Computed values

- Ta2S3 (space group P6322): r2SCAN shifted to the HSE06 gap refractive index perpendicular to the c axis at 589 nm 4.58, refractive index n in the crystallographic c direction at λ = 589 nm 4.17
- ZrAs2 (space group Pnma): r2SCAN R(450 nm) 52 %, R(550 nm) 51 %, R(633 nm) 50 %, R(650 nm) 49 %